formula; space group; case; theory; softest optical mode frequency at q = 0 (negative if unstable) [cm-1]
InZnTi4O2; P-6m2; +2.4% biaxial strain in the (10-10) plane; PBEsol; 68.86